First-principles data

[LAK on r2SCAN geometries] amorphous Ga-Zn-O with Ga:Zn = 1:2, Zn atom (neighbours O at 1.82, 1.93 and 2.05 Å; nearest metal Zn at 2.51 Å; 2.3 Å from the defect) at an O vacancy (charge +1; the missing O was bonded to 1 Ga and 3 Zn; nearest metals Zn at 2.0 Å, Zn at 2.1 Å, Zn at 2.3 Å, Zn at 3.0 Å and Ga at 3.0 Å) (remark: not checked against measurements; a learned potential made the glass; the isotropic part lacks core polarization; this form is never the stable one in HSE06): ⁶⁷Zn Fermi contact coupling constant = 81.0 MHz, ⁶⁷Zn HFC tensor principal value of least magnitude = 70.0 MHz, intermediate-magnitude ⁶⁷Zn A-tensor principal component = 75.0 MHz, largest-magnitude principal value of the ⁶⁷Zn hyperfine tensor = 98.0 MHz
[HSE06 on r2SCAN geometries] amorphous InGaZnO₄ with a low mass density of 5.53 g cm⁻³, Zn atom (neighbours O at 1.93, 1.93, 2.15 and 2.27 Å; H at 1.80 Å; nearest metal Zn at 2.96 Å; 1.8 Å from the defect) at interstitial H (charge 0; as H on metal; nearest metals Zn at 1.8 Å, Zn at 1.8 Å, Zn at 2.5 Å, Zn at 2.6 Å and Ga at 2.8 Å) (remark: a learned potential made the glass; the structure isn't a minimum in HSE06; the isotropic part lacks core polarization; this form is never the stable one in HSE06): ⁶⁷Zn Fermi contact coupling constant = -23.4 MHz, ⁶⁷Zn HFC tensor principal value of least magnitude = -5.6 MHz, intermediate-magnitude ⁶⁷Zn A-tensor principal component = -31.6 MHz, largest-magnitude principal value of the ⁶⁷Zn hyperfine tensor = -33.0 MHz
[LAK on r2SCAN geometries] amorphous indium gallium zinc oxide with an atomic ratio of In:Ga:Zn = 1:1:2, Zn atom (neighbours O at 1.92, 1.94 and 1.96 Å; nearest metal Zn at 2.75 Å; 1.72 Å from the defect) at an O vacancy (charge +1; the missing O was bonded to 2 In and 2 Zn; nearest metals Zn at 1.7 Å, In at 2.3 Å, In at 2.8 Å, Zn at 3.1 Å and Ga at 3.1 Å) (remark: not checked against measurements; a learned potential made the glass; it may ionize in a larger cell; the isotropic part lacks core polarization; this form is never the stable one in HSE06): ⁶⁷Zn Fermi contact coupling constant = 195 MHz, ⁶⁷Zn HFC tensor principal value of least magnitude = 185 MHz, intermediate-magnitude ⁶⁷Zn A-tensor principal component = 187 MHz, largest-magnitude principal value of the ⁶⁷Zn hyperfine tensor = 215 MHz
[HSE06 on r2SCAN geometries] amorphous Ga-Zn-O with Ga:Zn = 1:1, Zn atom (neighbours O at 1.91, 2.00, 2.05 and 2.16 Å; H at 1.76 Å; nearest metal Zn at 2.88 Å; 1.76 Å from the defect) at interstitial H (charge 0; as H on metal; nearest metals Zn at 1.8 Å, Zn at 1.9 Å, Ga at 2.5 Å, Ga at 3.2 Å and Zn at 3.5 Å) (remark: a learned potential made the glass; the structure isn't a minimum in HSE06; the isotropic part lacks core polarization; this form is never the stable one in HSE06): ⁶⁷Zn Fermi contact coupling constant = -37.4 MHz, ⁶⁷Zn HFC tensor principal value of least magnitude = -22.7 MHz, intermediate-magnitude ⁶⁷Zn A-tensor principal component = -37.7 MHz, largest-magnitude principal value of the ⁶⁷Zn hyperfine tensor = -52.0 MHz
[LAK on r2SCAN geometries] amorphous Ga-Zn-O with Ga:Zn = 2:1, Zn atom (neighbours O at 1.89, 1.92, 2.13 and 2.14 Å; H at 1.93 Å; nearest metal Ga at 2.88 Å; 1.93 Å from the defect) at interstitial H (charge 0; as H on metal; nearest metals Zn at 1.8 Å, Zn at 1.9 Å, Zn at 2.8 Å, Zn at 3.1 Å and Ga at 3.3 Å) (remark: a learned potential made the glass; the isotropic part lacks core polarization; this form is never the stable one in HSE06): ⁶⁷Zn Fermi contact coupling constant = -40.8 MHz, ⁶⁷Zn HFC tensor principal value of least magnitude = -34.3 MHz, intermediate-magnitude ⁶⁷Zn A-tensor principal component = -39.0 MHz, largest-magnitude principal value of the ⁶⁷Zn hyperfine tensor = -49.2 MHz
[HSE06 on r2SCAN geometries] amorphous indium gallium zinc oxide with an atomic ratio of In:Ga:Zn = 1:3:2, Zn atom (neighbours O at 1.92, 1.92, 1.96 and 2.00 Å; nearest metal Zn at 2.80 Å; 2.57 Å from the defect) at an O vacancy (charge +1; the missing O was bonded to 2 In, 1 Ga and 1 Zn; nearest metals In at 1.7 Å, Ga at 1.8 Å, Zn at 2.6 Å, In at 2.6 Å and Ga at 3.7 Å) (remark: not checked against measurements; a learned potential made the glass; the isotropic part lacks core polarization; this form is never the stable one in HSE06): ⁶⁷Zn Fermi contact coupling constant = -8.7 MHz, ⁶⁷Zn HFC tensor principal value of least magnitude = -7.6 MHz, intermediate-magnitude ⁶⁷Zn A-tensor principal component = -8.9 MHz, largest-magnitude principal value of the ⁶⁷Zn hyperfine tensor = -9.5 MHz
[LAK on r2SCAN geometries] amorphous indium gallium zinc oxide with an atomic ratio of In:Ga:Zn = 2:1:3, Zn atom (neighbours O at 1.88, 1.93 and 1.99 Å; H at 1.61 Å; nearest metal In at 2.94 Å; 1.61 Å from the defect) at interstitial H (charge 0; as H on metal; nearest metals Zn at 1.6 Å, Zn at 1.7 Å, Zn at 1.9 Å, Zn at 3.2 Å and Zn at 3.2 Å) (remark: a learned potential made the glass; the structure isn't a minimum in HSE06; the isotropic part lacks core polarization; this form is never the stable one in HSE06): ⁶⁷Zn Fermi contact coupling constant = 28.0 MHz, ⁶⁷Zn HFC tensor principal value of least magnitude = 16.8 MHz, intermediate-magnitude ⁶⁷Zn A-tensor principal component = 20.0 MHz, largest-magnitude principal value of the ⁶⁷Zn hyperfine tensor = 47.2 MHz
[HSE06 on r2SCAN geometries] amorphous In-Ga-Zn oxide (In:Ga:Zn = 1:1:4), Zn atom (neighbours O at 1.98, 2.02, 2.08 and 2.24 Å; nearest metal Zn at 2.96 Å; 1.9 Å from the defect) at an O vacancy (charge +1; the missing O was bonded to 3 Zn; nearest metals Zn at 1.9 Å, Zn at 1.9 Å, Zn at 2.5 Å, Zn at 3.0 Å and Zn at 3.0 Å) (remark: not checked against measurements; a learned potential made the glass; it may ionize in a larger cell; the isotropic part lacks core polarization; this form is never the stable one in HSE06): ⁶⁷Zn Fermi contact coupling constant = 176 MHz, ⁶⁷Zn HFC tensor principal value of least magnitude = 169 MHz, intermediate-magnitude ⁶⁷Zn A-tensor principal component = 171 MHz, largest-magnitude principal value of the ⁶⁷Zn hyperfine tensor = 188 MHz
[LAK on r2SCAN geometries] amorphous indium gallium zinc oxide with an atomic ratio of In:Ga:Zn = 3:1:2, Zn atom (neighbours O at 1.91, 1.94, 2.00 and 2.04 Å; nearest metal In at 3.05 Å; 4.03 Å from the defect) at interstitial H (charge 0; as H on metal; nearest metals Zn at 1.9 Å, In at 2.1 Å, In at 2.4 Å, Zn at 2.8 Å and In at 3.3 Å) (remark: a learned potential made the glass; the structure isn't a minimum in HSE06; the isotropic part lacks core polarization; this form is never the stable one in HSE06): ⁶⁷Zn Fermi contact coupling constant = -5.1 MHz, ⁶⁷Zn HFC tensor principal value of least magnitude = -0.9 MHz, intermediate-magnitude ⁶⁷Zn A-tensor principal component = -5.7 MHz, largest-magnitude principal value of the ⁶⁷Zn hyperfine tensor = -8.6 MHz
[DFT-r2SCAN] amorphous In-Zn oxide (In:Zn = 1:2), Zn atom (neighbours O at 1.95, 1.99 and 2.00 Å; H at 1.64 and 1.85 Å; nearest metal Zn at 2.80 Å; 1.64 Å from the defect) at an O vacancy holding two H (charge +1; as two H on metals; the missing O was bonded to 1 In and 3 Zn; nearest metals Zn at 1.7 Å, In at 1.9 Å, Zn at 2.2 Å, Zn at 2.7 Å and In at 3.2 Å) (remark: a learned potential made the glass; the isotropic part lacks core polarization; this form is never the stable one in HSE06): ⁶⁷Zn Fermi contact coupling constant = -51.3 MHz, ⁶⁷Zn HFC tensor principal value of least magnitude = -33.8 MHz, intermediate-magnitude ⁶⁷Zn A-tensor principal component = -49.7 MHz, largest-magnitude principal value of the ⁶⁷Zn hyperfine tensor = -70.3 MHz
[HSE06 on r2SCAN geometries] amorphous Ga-Zn-O with Ga:Zn = 1:5, metal with the most spin at an O vacancy (charge +1) (remark: not checked against measurements; a learned potential made the glass; the isotropic part lacks core polarization; such forms are almost never the stable ones; some sites may ionize in a larger cell): isotropic ⁶⁷Zn hyperfine coupling (mean over 14 sites where that is Zn) = 303 MHz, isotropic ⁶⁷Zn hyperfine coupling (lowest of 14 sites where that is Zn) = 150 MHz, isotropic ⁶⁷Zn hyperfine coupling (highest of 14 sites where that is Zn) = 547 MHz, scatter (1σ) of the isotropic ⁶⁷Zn hyperfine coupling (over 14 sites where that is Zn) = 113 MHz
[HSE06 on r2SCAN geometries] amorphous In-Zn oxide (In:Zn = 2:1), Zn atom (neighbours O at 1.97, 1.97, 1.98, 2.17 and 2.27 Å; nearest metal Zn at 2.99 Å; 2.39 Å from the defect) at interstitial H (charge 0; as H on metal; nearest metals Zn at 1.7 Å, Zn at 2.4 Å, In at 2.8 Å, In at 3.1 Å and Zn at 3.2 Å) (remark: a learned potential made the glass; the structure isn't a minimum in HSE06; the isotropic part lacks core polarization; this form is never the stable one in HSE06): ⁶⁷Zn Fermi contact coupling constant = -13.0 MHz, ⁶⁷Zn HFC tensor principal value of least magnitude = -12.2 MHz, intermediate-magnitude ⁶⁷Zn A-tensor principal component = -13.2 MHz, largest-magnitude principal value of the ⁶⁷Zn hyperfine tensor = -13.6 MHz